{"compound": "stannite Ag₂CoSnS₄", "system": "+0.8% biaxial strain parallel to (100)", "method": "HSE06", "net magnetization [μ_B/atom]": 0.00}
{"compound": "Fe₂C", "space_group": "I4/mcm", "method": "HSE06", "net magnetization [μ_B/atom]": 1.95, "experimental value": "Fe2C (χ, C2/c): saturation moment per atom 1.17 μB"}
{"compound": "CuCoP", "space_group": "P4/nmm", "method": "PBEsol+SOC", "net magnetization [μ_B/atom]": 0.00}
{"compound": "CaNiO₂", "space_group": "Cmcm", "method": "MS1", "net magnetization [μ_B/atom]": 0.00}
{"compound": "SrPdMnSi₂", "space_group": "F222", "method": "HSE06", "net magnetization [μ_B/atom]": 0.80}
{"compound": "GdSnN", "space_group": "P4/nmm", "system": "under 2 GPa pressure", "method": "HSE06", "net magnetization [μ_B/atom]": 2.19}
{"compound": "Nd3SiN", "space_group": "Pm-3m", "method": "LDA+U", "net magnetization [μ_B/atom]": 1.90}
{"compound": "CrC₂", "space_group": "P6/mmm", "method": "OFR2", "remark": "not the ground state", "net magnetization [μ_B/atom]": 0.74}